Task: estimate the ωB97M-V//ωB97X-D3(BJ) result for the gas-phase dissociation Rh(Me-amd)(cod) → Rh(Me-amd) + cod (Me-amd: N,N'-dimethylacetamidinato, cod: 1,5-cyclooctadiene) (remark: not checked against measurements; a ground state's spin is unsure).
Answer: bond dissociation energy at 0 K 3.54 eV

Q: What does r2SCAN give for an In atom (bonded to 5 O and 1 H; to 5 O without the defect; 2.06 Å from the defect) at interstitial H (charge -1; as H on metal; nearest metals In at 1.8 Å, In at 2.1 Å, Zn at 2.6 Å, Ga at 3.1 Å and In at 3.2 Å) in amorphous In-Ga-Zn-O (In:Ga:Zn = 3:1:2) (remark: such values missed their lab check, which had only other elements; a learned potential made the glass; usually not the lowest form at this charge)?
A: The indium-115 quadrupolar coupling C_Q is 210 MHz and the ηQ is 0.40.

Q: What does r2SCAN+SOC + Boltzmann transport with a constant mean free path give for tetragonal lithium lanthanum tantalum oxide Li2LaTa2O7 [I4/mmm, #139] (relaxed using the r2SCAN functional) (remark: the same calculation in r2SCAN missed its lab check; the mean Hall coefficient's sign depends on the scattering that is assumed; so anisotropic that a polycrystal's value can lie far from the mean; numerically unsure, as it hardly conducts in one direction)?
A: The initial slope dρ_H/dB of the ordinary Hall resistivity for B ∥ a at 295 K (negative if electron-like) is -4.50 ×10⁻¹⁰ m³/C, the ordinary Hall resistivity per unit field ρH/B at 295 K for weak B along c (negative for electron-like conduction) is -8.95 ×10⁻¹⁰ m³/C and the directional mean of the ordinary Hall coefficient for ωcτ ≪ 1 at 295 K (RH < 0 for electrons) is -5.98 ×10⁻¹⁰ m³/C.

Task: estimate the HSE06 result for interstitial Mo in HfSiO4 [I41/amd].
Answer: dNN(Mo–O) at q = -2 2.15 angstrom and dNN(Mo–O) at q = -4 2.16 angstrom

Q: What does LDA give for a bilayer of PtSSe (S-Pt-Se from the bottom) on H-MoTe2 in AbA BcA stacking (sites labeled bottom to top, uppercase for anions and lowercase for cations, strained to the same lattice parameter) (remark: not checked against measurements)?
A: The interlayer gap Δz between the interfacial atomic planes is 2.782 angstrom, the potential step (top vacuum minus bottom vacuum) is 75.8 mV, the rigid-layer shear mode frequency is 25.0 1/cm and the interlayer breathing mode frequency in the rigid-layer approximation is 31.4 1/cm.

Task: estimate the B3LYP-D4/C-PCM with no outer waters result for [CrCl(OH)2(H2O)3](aq) (octahedral, S = 3/2).
Answer: bond distance between Cr and Cl 2.392 angstrom, Cr–OH distance 1.897 angstrom, min. Cr–water bond length 2.072 angstrom and length of the longest chromium–water bond 2.127 angstrom

Task: estimate the r2SCAN+rVV10 result for Ce-doped antipolar orthorhombic Pbca HfO2 with 6.25% of the cation sites occupied by Ce (on a (001) polar-phase template at -2% epitaxial strain, in its own energetically favored orientation, one Hf30Ce2O64 quasirandom configuration).
Answer: volume per cation 33.39 Å³ and mean in-plane stress (tensile positive) 0.1 GPa

Q: What does r2SCAN give for Ce-doped antipolar orthorhombic Pbca ZrO2 with 6.25% of the cation sites occupied by Ce (on a (111) polar-phase template at -1% epitaxial strain, in its own energetically favored orientation, one Zr30Ce2O64 quasirandom configuration) (remark: not checked against measurements)?
A: The shortest pseudocubic lattice parameter is 5.066 angstrom, the intermediate pseudocubic lattice parameter is 5.105 angstrom and the longest pseudocubic lattice constant is 5.270 angstrom.

Task: estimate the r2SCAN+rVV10 + harmonic transition-state theory on rescaled rev-vdW-DF2 geometries and vibrations result for outward N diffusion at Rh(111) (most weakly bound atom of a 5.3 atoms/nm² N adlayer (3 per cell), the rest remaining adsorbed, from its most stable site at a depth of 2.15–4.3 Å to its most stable subsurface site within 2.15 Å of the surface) (remark: not checked against measurements; the slab may have a lower magnetic state).
Answer: log₁₀[k(200 °C)/s⁻¹] -4.6, log₁₀[k(300 °C)/s⁻¹] -1.6 and log₁₀[k(400 °C)/s⁻¹] 0.6

Q: What does HSE06 ΔSCF give for an O atom (bonded to 2 Si at 1.64 Å with an angle of 143°; 4.1 Å from the defect's centre; 0.1 Å into the Si from the interface) at a Si dangling bond (backed by three Si) (charge -1; 0.2 Å into the Si from the interface) in a stack of HfSiO4/Si(001) interface (remark: atoms' shifts narrowly missed their lab check; one small model of the interface; includes this model's interface dipole)?
A: The core-level shift (CLS) of O 1s from its mean binding energy inside the pristine (defect-free) amorphous HfSiO4 is -0.79 eV.

Q: What does r2SCAN give for Al0.83Sc0.17N in the wurtzite structure with 4.17% of its cations and 4.17% of its nitrogen atoms removed to form compensating vacancies (stress-free, Al38Sc8N46 SQS supercell, one configuration) (remark: the same calculation in r2SCAN+rVV10 missed its lab check)?
A: The high-frequency dielectric constant perpendicular to the c axis is 4.71 and the ion-clamped dielectric constant parallel to c is 4.83.

Q: What does LDA on r2SCAN+rVV10 geometries give for an unsupported 4-cation-layer ZrO2 (100) slab cleaved from the cubic Fm-3m phase (bare surfaces) (remark: not checked against measurements; the film left that phase as it relaxed, and what it became depends on the search)?
A: The surface excess energy per unit area relative to the parent crystal, averaged over both sides is 1.538 J/m², the energy above the bulk monoclinic (P21/c) polymorph is 714.2 meV per cation and the absolute difference in E_vac between the top and bottom surfaces is 0.00 eV.

Task: estimate the r2SCAN-D4/SMD//B3LYP-D4 with no outer waters result for the complexation equilibrium [Co(H2O)6]²⁺ + H2NSO3⁻ ⇌ [Co(H2NSO3)(H2O)5]⁺ + H2O in water (ligand, in any protonation state: sulfamate) (remark: the same calculation in ωB97M-V/SMD missed its lab check; the method's mean absolute error on like measurements is 8.8 log units).
Answer: decadic logarithm of the complexation constant at 25 °C 3.5

Task: estimate the r2SCAN result for a Ga interstitial neighboring a C-on-O substitution in beta-Ga2O3 [C2/m, #12] (q = +3, sites: Ga (4 O at 1.84–1.87 Å) and O (3 Ga at 1.84–1.94 Å)) (remark: such values missed their lab check, which had only other elements).
Answer: defect-induced change in the 2p binding energy of one gallium atom 1.0 Å from the center of the defect (initial-state model, relative to the perfect crystal) 1.43 eV, defect-induced change in the 2p binding energy of one gallium atom 1.9 Å from the center of the defect (initial-state model, relative to the perfect crystal) 1.88 eV, defect-induced change in the 2p binding energy of one gallium atom 2.6 Å from the center of the defect (initial-state model, relative to the perfect crystal) 0.57 eV, defect-induced change in the 2p binding energy of one gallium atom 3.2 Å from the center of the defect (initial-state model, relative to the perfect crystal) 0.74 eV, defect-induced change in the 2p binding energy of one gallium atom 3.7 Å from the center of the defect (initial-state model, relative to the perfect crystal) 0.77 eV and defect-induced change in the 2p binding energy of one gallium atom 3.9 Å from the center of the defect (initial-state model, relative to the perfect crystal) 1.88 eV

Q: What does HSE06 ΔSCF on r2SCAN geometries give for a P-on-Si substitution neighboring a B-on-Si substitution in low quartz (O2Si) (charge 0, atom: B with 3 O at 1.37 to 1.38 Å, part of the defect) (remark: such values missed their lab check, which had only other elements)?
A: The B 1s BE shift referenced to the boron-on-silicon defect with charge -1 is 1.45 eV.

Task: estimate the r2SCAN-D4//ωB97X-D3(BJ) result for the gas-phase protolysis Ru(dmpd)2 + HCl → Ru(dmpd)Cl + Hdmpd (Hdmpd: 2,4-dimethyl-1,3-pentadiene, dmpd: 2,4-dimethylpentadienyl) (remark: the same calculation in ωB97M-V missed its lab check on activation energies).
Answer: TS enthalpy at 298 K relative to separated reactants (singlet pathway, step 1 of 2) 15.5 kJ mol⁻¹

Task: estimate the B2GP-PLYP-D3(BJ)//ωB97X-D3(BJ) result for the gas-phase ion-pair formation e⁻ + Ru(PhEt)(C4H6) → Ru(C4H6)⁻ + PhEt⁺ + e⁻ (PhEt: ethylbenzene, ligand: butadiene) (remark: not checked against measurements).
Answer: thermodynamic threshold (T = 0 K) 11.88 eV

Q: What does HSE06 give for a Si monovacancy neighboring a F-on-C substitution in 4H-CSi (4H polytype, charge +2, spin 3/2, on the hexagonal site of Si and the quasi-cubic site of C, about Cs symmetry, nucleus: C with 4 Si at 1.87 to 1.90 Å, 2.91 Å from the atom with the most spin, mean of 2 alike) (remark: a state with opposed spins is lower; not HSE06's ground state)?
A: The carbon-13 contact hyperfine coupling is 6.43 MHz, the dipolar part of the ¹³C hyperfine interaction, (A∥ − A_iso)/2 is 1.62 MHz, the spin density integrated over the atom's Voronoi cell is 0.044 electrons, the l = 0 projected spin population in the atom's PAW sphere is 0.003 electrons and the site-projected net spin of p character (PAW sphere) is 0.025 electrons.

Q: What does r2SCAN+rVV10 give for HfCp(NMe2)3 adsorbed on hydroxylated wurtzite ZnO(10-10), with 3.0 terminal OH, 3.0 bridging OH and 3.0 H2O per nm² (associative (non-dissociative) adsorption at 0.75 nm⁻²) (remark: at best metastable, as a reacted form is lower in r2SCAN+rVV10)?
A: The distortion energy of the surface on adsorption is 0.03 eV, the E_def(adsorbate) is 0.16 eV, the interaction energy of adsorbate and substrate frozen in their adsorbed geometries is -1.17 eV and the non-local van der Waals contribution to the adsorption energy is -0.68 eV.

Q: What does r2SCAN with semicore states give for a Zn atom (bonded to 5 O at 2.01 to 2.19 Å) in amorphous In-Ga-Zn-O (In:Ga:Zn = 1:3:2) (defect-free quenched configuration #5) (remark: such values missed their lab check; a learned potential made the glass)?
A: The nuclear quadrupole coupling constant C_Q of ⁶⁷Zn is -19.8 MHz.

Task: estimate the LAK on r2SCAN geometries result for an In atom (bonded to 5 O and 1 H; to 6 O without the defect; 2.36 Å from the defect) at an O vacancy holding one H (charge -1; as H on metal; the missing O was bonded to 3 In and 1 Ga; nearest metals Ga at 1.3 Å, In at 1.7 Å, In at 2.6 Å, In at 2.6 Å and In at 3.7 Å) in non-crystalline In-Ga oxide of metal composition In:Ga = 3:1 (remark: such values missed their lab check, which had only other elements; a learned potential made the glass; metals trap two of the electrons, and in HSE06 such forms are almost never as stable as charge +1).
Answer: indium-115 quadrupolar coupling C_Q 168 MHz

Task: estimate the LAK on r2SCAN geometries result for an O atom (bonded to 2 In and 1 Ga; to 2 In, 1 Ga and 1 Zn without the defect; 2.82 Å from the defect) at an O vacancy (charge +2; the missing O was bonded to 2 In, 1 Ga and 1 Zn; nearest metals Ga at 2.3 Å, In at 2.3 Å, In at 2.5 Å, Zn at 2.7 Å and In at 3.6 Å) in amorphous In-Ga-Zn-O (In:Ga:Zn = 4:1:1) (remark: such values missed their lab check; a learned potential made the glass; includes a lasting rearrangement of the glass).
Answer: NQCC C_Q for ¹⁷O 4.38 MHz

Q: What does r2SCAN on HSE06 geometries give for F on O's site next to N on O's site in bixbyite In2O3 [Ia-3] (charge +1, spin 1/2, about C1 symmetry, nucleus: In with 1 N at 2.11 Å, 4 O at 2.16 to 2.19 Å and 1 F at 2.28 Å, 2.11 Å from the atom with the most spin) (remark: the isotropic part lacks core polarization)?
A: The ¹¹⁵In isotropic hyperfine constant is -232 MHz and the ¹¹⁵In dipolar hyperfine coupling T (A∥ = A_iso + 2T) is -4.00 MHz.

Task: estimate the scalar-relativistic r2SCAN result for an isolated pair of neutral Co and Lu atoms (lowest electronic state found, spin-unrestricted).
Answer: ⟨S²⟩(R = 0.7 Å) 2.00, ⟨S²⟩(R = 0.8 Å) 0.26, ⟨S²⟩(R = 0.9 Å) 0.14, ⟨S²⟩(R = 1 Å) 0.12, ⟨S²⟩(R = 1.1 Å) 0.15 and ⟨S²⟩(R = 1.2 Å) 0.20